Computed values

formula, space group, case, measured, theory, remark, result
ScSbSe, P4/nmm, -, -, DFT-r2SCAN, -, net spin moment 0.00 μ_B/atom
iron cobalt boride FeCo3B4, Pmn21, -, -, DFT-r2SCAN, -, net spin moment 0.00 μ_B/atom
Rb3As4OBr2Cl4F7, P1, -, -, DFT-HSE06, -, calculated electronic band gap 5.01 eV
calcium iron molybdenum oxide Ca2FeMo3O12, C2/c, -, -, r²SCAN+U, -, enthalpy of formation -2.37 eV/atom
FeGeSi, Cmce, "(001) facet, nonmagnetic calculation", -, DFT-r2SCAN, may be polar, surface energy 1.69 J m-2
Cs2NaNiPd2RhTe6, C2/m, -, -, r²SCAN+rVV10, -, mass density 6.16 g/cc; energy above the lowest-energy combination of other phases 33 meV atom⁻¹; cohesive energy of the solid 3.55 eV/atom
yttrium gold oxide Y3AuO, Cmcm, -, -, "r²SCAN, for the best-conducting or the mean polarisation", above a zero of ε1 at 1.22 eV that is too damped to count, lowest plasmon excitation energy (polarization-averaged or polarized along the best-conducting direction) 12.68 eV
Na2Mg2Al(PO4)3, Iba2, -, -, DFT-r2SCAN, -, static k value 12.2
thallium indium gallium iodide TlInGaI3, P21/m, start: r²SCAN, -, G0W0 from r²SCAN, -, "minimum over k of Ec(k) − Ev(k) in r2SCAN-based G0W0 2.74 eV; Eg,dir − Eg (G0W0 on r2SCAN) 0.12 eV"
lanthanum erbium scandium oxide LaErSc2O6, Pmc21, -, -, DD-RSH-CAM, 4f levels left out, calculated electronic band gap 7.49 eV
Ti-Cu-Be compound Ti2Cu2Be15, R-3m, -, -, DFT-r2SCAN, -, r2SCAN logarithmically averaged phonon energy ħω_log 39.7 meV; r2SCAN-calculated λ × mean-squared phonon energy 702 meV²
GeO2, I41/amd, -, "GeO2 (amorphous, vitreous): shear modulus 18.9 GPa (77 K), Young's modulus 43.3 GPa (298 K)", DFT-r2SCAN, -, shear elastic modulus 100 GPa; elastic modulus (E) 257 GPa
molybdenum phosphide Mo2P, P21/m, -, -, DFT-r2SCAN, -, calculated electronic band gap 0.00 eV
V-phase Sc2AlSi2, -, (100) facet, -, DFT-PBEsol, -, surface energy 1.54 J m-2
tetragonal BiOI, P4/nmm, "gap: HSE06, wavelength: 248, period: 100, width: 30, height: 150", -, "r²SCAN with the gap of HSE06, with independent particles", -, refractive index n of the film at 248 nm 3.46; thin-film extinction coefficient (k) at λ = 248 nm 1.77
β-In2Se3, -, carriers: both, -, "HSE06 with spin-orbit coupling where it matters, averaged at 300 K, over all directions", -, average hole effective mass (HSE06) 0.58 m_e